Simulation summary

We ran DFT (r2SCAN) on silver incorporated on the strontium sublattice (site 1 of 2) in hexagonal SrAuP (P-6m2) (1 of 12 replaced) and found that its substitutional energy is 3.40 eV.
When P substituting for Se (site 4 of 4) in PbSnSe2 (P2/m) (1 in 16) is calculated with SevenNet-0 (machine-learned potential), the substitutional energy is 1.12 eV.